With DFT-PBEsol, we obtain for the (100) Ti<sub>3</sub>CN<sub>2</sub> surface in #12 (film thickness 4.5 Å) a surface energy σ of 3.69 J m⁻².
With PET-OMat-S (machine-learned potential), we obtain for the (10-10) intermetallic NiPt surface in #166 (film thickness 3.9 Å) a surface energy σ of 1.94 J m⁻².
Calculations on the (110) surface of CuSnAs2 in I-42d (8.2 Å film) with MACE-MPA-0 (machine-learned potential) yield a surface energy σ of 0.55 J m⁻².
With MEAM (force field), we obtain for the (110) rock-salt titanium monocarbide surface in #225 (film thickness 9.2 Å) a surface energy σ of 3.57 J m⁻². As measured, TiC (Fm-3m) has a mean surface energy of 1.19 J/m² (polycrystal).
With DFT-PBE, we obtain for the (100) surface plane of platinum palladium silicide PtPdSi<sub>2</sub> in #31 (film thickness 5.3 Å) (remark: doubtful: it includes the strain energy of another functional's geometry) a surface energy σ of 1.47 J m⁻².
Calculations on the (11-20) ordered Hf<sub>0.5</sub>Zr<sub>0.5</sub>N surface in #187 (film thickness 9.4 Å) with DFT-PBE (remark: doubtful: it includes the strain energy of another functional's geometry) yield a surface energy σ of 2.57 J m⁻².
Calculations on the (11-20) TiTaCN surface in #160 (film thickness 4.6 Å) with DFT-PBEsol yield a surface energy σ of 3.40 J m⁻².
Calculations on the (11-20) B<sub>2</sub>NP surface in #160 (film thickness 4.3 Å) with SevenNet-0 (machine-learned potential) yield a surface energy σ of 0.48 J m⁻².
Calculations on the (0001) intermetallic AuAg<sub>3</sub> surface in #194 (film thickness 4.7 Å) with EAM (force field) yield a surface energy σ of 0.93 J m⁻².
With DFT-PBE, we obtain for the (10-10) surface of SiC in P63/mmc (10.0 Å film) a surface energy σ of 2.99 J m⁻². Experimentally, SiC (phase not stated) has a mean surface energy of 2.8 J/m² (ceramic).
With DFT (LDA), we obtain for the (100) surface plane of MgSiO<sub>3</sub> (magnesium metasilicate) in #12 (film thickness 6.2 Å) (remark: doubtful: it includes the strain energy of another functional's geometry) a surface energy σ of 0.47 J m⁻².
Calculations on the (010) Ga<sub>3</sub>P<sub>2</sub>As surface in #44 (film thickness 11.7 Å) with DFT-PBEsol yield a surface energy σ of 0.87 J m⁻².
With DFT (LDA), we obtain for the (001) intermetallic W<sub>4</sub>Mo<sub>3</sub> surface in #139 (film thickness 11.0 Å) (remark: doubtful: it includes the strain energy of another functional's geometry) a surface energy σ of 4.53 J m⁻².
With DFT-PBEsol, we obtain for the (010) surface of CoNiB2 in Amm2 (8.6 Å film) a surface energy σ of 3.13 J m⁻².
Calculations on the (11-20) ordered Al<sub>0.5</sub>Ga<sub>0.5</sub>As surface in #156 (film thickness 8.0 Å) with DFT-PBEsol yield a surface energy σ of 0.67 J m⁻².
With PET-OMat-S (machine-learned potential), we obtain for the (110) MoGeSi surface in #107 (film thickness 6.9 Å) a surface energy σ of 1.70 J m⁻².
Calculations on the (110) full-Heusler MnNi<sub>2</sub>Sb surface (film thickness 6.3 Å) with DFT (r2SCAN) (remark: doubtful: it includes the strain energy of another functional's geometry) yield a surface energy σ of 1.03 J m⁻².
Calculations on the (100) surface of MgGeO3 in C2/m (11.6 Å film) with DFT (r2SCAN) (remark: doubtful: it includes the strain energy of another functional's geometry) yield a surface energy σ of 0.91 J m⁻².
With DFT (r2SCAN), we obtain for the (110) rutile hafnium dioxide surface (film thickness 13.8 Å) a surface energy σ of 1.16 J m⁻².
With PET-OMat-S (machine-learned potential), we obtain for the (100) FeB-type titanium monosilicide surface in #62 (film thickness 12.9 Å) a surface energy σ of 2.27 J m⁻².
Calculations on the (0001) corundum-type indium sesquioxide surface in #167 (film thickness 14.6 Å) with PET-MAD-S 1.6 (machine-learned potential) yield a surface energy σ of 1.40 J m⁻².
Calculations on the (111) L12 NbCo<sub>3</sub> surface (film thickness 6.2 Å) with vdW-DF-cx (remark: doubtful: it includes the strain energy of another functional's geometry) yield a surface energy σ of 3.32 J m⁻².
With DFT-PBE, we obtain for the (110) surface of PbGe in F-43m (9.1 Å film) a surface energy σ of 0.48 J m⁻².
With r2SCAN+D3(BJ), we obtain for the (11-20) surface of InAlPAs in P3m1 (8.2 Å film) (remark: doubtful: it includes the strain energy of another functional's geometry) a surface energy σ of 0.82 J m⁻².